First-principles data

A sulfur substitutional on oxygen next to a lithium substitutional on gallium in β-gallium(III) oxide (charge 0, on the Ga site with 4 O at 1.84 to 1.87 Å and the O site with 3 Ga at 1.84 to 1.94 Å, atom: S with 1 O at 1.73 Å, 2 Ga at 2.29 to 2.52 Å and 1 Li at 2.52 Å, part of the defect) was studied in PBEsol ΔSCF on r²SCAN geometries (remark: such values missed their lab check, which had only other elements), where its S 2p binding energy minus that of sulfur substituting for oxygen in charge state 0 equals 1.19 eV.